| Formula | System | Theory | Remark | Result |
|---|---|---|---|---|
| ZnO (P63mc) with Ge on 6.25% of the Zn sites (2.6×10²¹ cm⁻³) | periodic array of neutral dopants, at the undoped r2SCAN lattice, site symmetry m, no spin-orbit coupling | LAK on r²SCAN geometries | not checked against measurements; the conduction band edge is ill-defined | shift on doping of the lowest level into which the conduction band edge splits -1.180 eV; spectral weight of the lowest level into which the conduction band edge splits 27 %; shift on doping of the second-lowest level into which the conduction band edge splits 0.869 eV; spectral weight of the second-lowest level into which the conduction band edge splits 58 % |
| MgZnO2 in space group Pmc2₁ doped to 2.6×10²¹ cm⁻³ with Nb on the Zn sublattice (12.5% of sites) | ordered alloy, neutral dopant supercell, cell not relaxed after doping (undoped r2SCAN lattice), m site, no spin-orbit | TASK on r²SCAN geometries | not checked against measurements; the host is distorted throughout the cell; another form is close in energy, and other methods may prefer it; the conduction band edge is ill-defined | shift on doping of the lowest level into which the conduction band edge splits (minority spin) -1.434 eV; spectral weight of the lowest level into which the conduction band edge splits (minority spin) 40 %; shift on doping of the second-lowest level into which the conduction band edge splits (minority spin) 1.139 eV; spectral weight of the second-lowest level into which the conduction band edge splits (minority spin) 38 %; shift on doping of the third-lowest level into which the conduction band edge splits (minority spin) 1.727 eV; spectral weight of the third-lowest level into which the conduction band edge splits (minority spin) 9 % |